Crystal & Case & Theory & Remark & Result \\
\hline
amorphous Si3N4 with 4.3 NH2 and 4.3 NH per nm² & bis(tert-butylimido)bis(dimethylamido)molybdenum adsorbed on a full inhibitor layer of acetylacetone (enol) (bound by Hacac + NH2* → C5H7O2* + NH3; 3.4 per nm²), less one molecule per cell,, 1.16 nm² cell & transition-state theory on HSE06-D3(BJ)//r²SCAN+rVV10 & not checked against measurements; crowded by its periodic images; one patch of a glass that a learned potential made; the slab has a lower form; with estimated vibrations & Arrhenius activation energy of molecular desorption at 250 °C 0.78 eV; log10 of the rate constant for non-dissociative desorption in s⁻¹ at 150 °C 10.4; log10 of the rate constant for non-dissociative desorption in s⁻¹ at 250 °C 12.2 \\
methylated amorphous SiO2 (a model of SiOCH), with 2.8 Si-CH3 and 1.4 OH per nm² & dicarbonyl(methylcyclopentadienyl)(nitrosyl)molybdenum adsorbed, 1.45 nm² cell & transition-state theory on r²SCAN+rVV10 & not checked against measurements; one patch of a glass that a learned potential made; the slab may have a lower form & Arrhenius activation energy of molecular desorption at 250 °C 0.72 eV; log10 of the pre-exponential factor for molecular desorption in s⁻¹ at 250 °C 18.6; log10 of the rate constant for non-dissociative desorption in s⁻¹ at 150 °C 10.0; log10 of the rate constant for non-dissociative desorption in s⁻¹ at 250 °C 11.7; log10 of the rate constant for non-dissociative desorption in s⁻¹ at 350 °C 12.7 \\
bare Si(100), with buckled dimers (p(2×2)) & PCl3 adsorbed, 1.18 nm² cell & transition-state theory on optB88-vdW//r²SCAN+rVV10 & not checked against measurements & Arrhenius activation energy of molecular desorption at 250 °C 0.86 eV; log10 of the rate constant for non-dissociative desorption in s⁻¹ at 150 °C 6.6; log10 of the rate constant for non-dissociative desorption in s⁻¹ at 250 °C 8.6; log10 of the rate constant for non-dissociative desorption in s⁻¹ at 350 °C 9.9; log10 of the rate constant for non-dissociative desorption in s⁻¹ at 450 °C 10.8 \\
bare tungsten(110) & (diisopropylamino)silane adsorbed on a full inhibitor layer of (dimethylamino)trimethylsilane (bound by SiMe3(NMe2) → SiC5H14N* + ½ H2; 2.0 per nm²), less one molecule per cell,, 1.48 nm² cell & transition-state theory on rev-vdW-DF2//r²SCAN+rVV10 & not checked against measurements; with estimated vibrations & Arrhenius activation energy of molecular desorption at 250 °C 3.15 eV; log10 of the rate constant for non-dissociative desorption in s⁻¹ at 150 °C -18.8; log10 of the rate constant for non-dissociative desorption in s⁻¹ at 250 °C -11.6; log10 of the rate constant for non-dissociative desorption in s⁻¹ at 350 °C -6.7 \\
bare molybdenum(110) & MoOF4 adsorbed on a full inhibitor layer of aniline (bound by aniline → C6H6N* + ½ H2; 2.6 per nm²), less one molecule per cell,, 1.54 nm² cell & transition-state theory on rev-vdW-DF2//r²SCAN+rVV10 & not checked against measurements; with estimated vibrations & Arrhenius activation energy of molecular desorption at 400 °C 4.13 eV; log10 of the rate constant for non-dissociative desorption in s⁻¹ at 250 °C -22.7; log10 of the rate constant for non-dissociative desorption in s⁻¹ at 400 °C -13.8; log10 of the rate constant for non-dissociative desorption in s⁻¹ at 550 °C -8.1 \\
bare Cu(111) & dichlorobis(cyclopentadienyl)hafnium adsorbed on a full inhibitor layer of acetylacetone (enol) (bound by Hacac → C5H7O2* + ½ H2; 2.7 per nm²), less one molecule per cell,, 1.48 nm² cell & transition-state theory on rev-vdW-DF2//r²SCAN+rVV10 & not checked against measurements; the inhibitors move aside, over an unknown barrier; with estimated vibrations & Arrhenius activation energy of molecular desorption at 250 °C 0.72 eV; log10 of the rate constant for non-dissociative desorption in s⁻¹ at 150 °C 9.0; log10 of the rate constant for non-dissociative desorption in s⁻¹ at 250 °C 10.7; log10 of the rate constant for non-dissociative desorption in s⁻¹ at 350 °C 11.8 \\
amorphous-like RuO$_{2}$ layer on Ru(0001) with 3.8 surface OH per nm² (modelling Ru's native oxide) & tricarbonyl(trimethylenemethane)ruthenium adsorbed on a full inhibitor layer of butanethiol (bound by BuSH + OH* → C4H9S* + H2O; 3.8 per nm²), 1.57 nm² cell & transition-state theory on r²SCAN+rVV10 & not checked against measurements; one patch of a glass that a learned potential made; with estimated vibrations & Arrhenius activation energy of molecular desorption at 250 °C 0.52 eV; log10 of the pre-exponential factor for molecular desorption in s⁻¹ at 250 °C 17.6; log10 of the rate constant for non-dissociative desorption in s⁻¹ at 150 °C 11.3; log10 of the rate constant for non-dissociative desorption in s⁻¹ at 250 °C 12.5 \\
a-Al$_{2}$O$_{3}$ (7.2 OH/nm²) & trimethylindium adsorbed, 1.11 nm² cell & transition-state theory on optB88-vdW//r²SCAN+rVV10 & not checked against measurements; includes a surface proton's move; one patch of a glass that a learned potential made; the slab has a lower form & Arrhenius activation energy of molecular desorption at 250 °C 1.11 eV; log10 of the rate constant for non-dissociative desorption in s⁻¹ at 150 °C 4.8; log10 of the rate constant for non-dissociative desorption in s⁻¹ at 250 °C 7.3; log10 of the rate constant for non-dissociative desorption in s⁻¹ at 350 °C 9.0; log10 of the rate constant for non-dissociative desorption in s⁻¹ at 450 °C 10.2 \\
a-HfO$_{2}$ (6.7 OH/nm²) & butanal adsorbed, 1.19 nm² cell & transition-state theory on HSE06-D3(BJ)//r²SCAN+rVV10 & not checked against measurements; one patch of a glass that a learned potential made & Arrhenius activation energy of molecular desorption at 250 °C 1.12 eV; log10 of the rate constant for non-dissociative desorption in s⁻¹ at 150 °C 4.5; log10 of the rate constant for non-dissociative desorption in s⁻¹ at 250 °C 7.0; log10 of the rate constant for non-dissociative desorption in s⁻¹ at 350 °C 8.7; log10 of the rate constant for non-dissociative desorption in s⁻¹ at 450 °C 9.9 \\
bare ruthenium(0001) & HfCl4 adsorbed on a full inhibitor layer of aniline (bound by aniline → C6H6N* + ½ H2; 1.9 per nm²), 1.57 nm² cell & transition-state theory on optB88-vdW//r²SCAN+rVV10 & not checked against measurements; with estimated vibrations & Arrhenius activation energy of molecular desorption at 250 °C 2.74 eV; log10 of the rate constant for non-dissociative desorption in s⁻¹ at 150 °C -15.0; log10 of the rate constant for non-dissociative desorption in s⁻¹ at 250 °C -8.8; log10 of the rate constant for non-dissociative desorption in s⁻¹ at 350 °C -4.6 \\
clean p(2×2)-reconstructed Ge(100) surface with asymmetric dimers & PCl3 adsorbed, 1.28 nm² cell & transition-state theory on optB88-vdW//r²SCAN+rVV10 & not checked against measurements & Arrhenius activation energy of molecular desorption at 250 °C 0.67 eV; log10 of the rate constant for non-dissociative desorption in s⁻¹ at 150 °C 8.7; log10 of the rate constant for non-dissociative desorption in s⁻¹ at 250 °C 10.2; log10 of the rate constant for non-dissociative desorption in s⁻¹ at 350 °C 11.3; log10 of the rate constant for non-dissociative desorption in s⁻¹ at 450 °C 12.0 \\
H/O/TiN(111) with a full O layer on the next-layer N sites and an H:O ratio of 1:3, H sitting on O & HfI4 adsorbed, 0.93 nm² cell & transition-state theory on r²SCAN+rVV10 & not checked against measurements & Arrhenius activation energy of molecular desorption at 250 °C 1.32 eV; log10 of the pre-exponential factor for molecular desorption in s⁻¹ at 250 °C 18.1; log10 of the rate constant for non-dissociative desorption in s⁻¹ at 150 °C 2.3; log10 of the rate constant for non-dissociative desorption in s⁻¹ at 250 °C 5.3; log10 of the rate constant for non-dissociative desorption in s⁻¹ at 350 °C 7.4; log10 of the rate constant for non-dissociative desorption in s⁻¹ at 450 °C 8.8 \\
amorphous Si$_{2}$N$_{2}$O surface model with NH$_{2}$, OH and NH groups at respective areal densities of 1.7, 3.4 and 3.4 nm⁻² & Si3H8 adsorbed, 1.18 nm² cell & transition-state theory on ωB97M-V//r²SCAN+rVV10 & not checked against measurements; one patch of a glass that a learned potential made; the slab has a lower form & Arrhenius activation energy of molecular desorption at 250 °C 0.57 eV; log10 of the rate constant for non-dissociative desorption in s⁻¹ at 150 °C 10.4; log10 of the rate constant for non-dissociative desorption in s⁻¹ at 250 °C 11.7; log10 of the rate constant for non-dissociative desorption in s⁻¹ at 350 °C 12.6 \\
AlN(0001) with 0.75 ML NH$_{2}$ + 0.25 ML NH$_{3}$ on the surface Al atoms & bis(acetylacetonato)dioxomolybdenum adsorbed, 1.00 nm² cell & transition-state theory on rev-vdW-DF2//r²SCAN+rVV10 & not checked against measurements; crowded by its periodic images; the polar slab has an unscreened field & Arrhenius activation energy of molecular desorption at 250 °C 0.79 eV; log10 of the rate constant for non-dissociative desorption in s⁻¹ at 150 °C 9.6; log10 of the rate constant for non-dissociative desorption in s⁻¹ at 250 °C 11.4; log10 of the rate constant for non-dissociative desorption in s⁻¹ at 350 °C 12.6 \\
amorphous TiO2 with 4.1 OH per nm² & (cyclopentadienyl)tris(dimethylamido)hafnium adsorbed, 1.46 nm² cell & transition-state theory on optB88-vdW//r²SCAN+rVV10 & not checked against measurements; one patch of a glass that a learned potential made; the adsorbed molecule has a nearly broken bond & Arrhenius activation energy of molecular desorption at 250 °C 1.69 eV; log10 of the rate constant for non-dissociative desorption in s⁻¹ at 150 °C 1.9; log10 of the rate constant for non-dissociative desorption in s⁻¹ at 250 °C 5.8; log10 of the rate constant for non-dissociative desorption in s⁻¹ at 350 °C 8.4; log10 of the rate constant for non-dissociative desorption in s⁻¹ at 450 °C 10.2 \\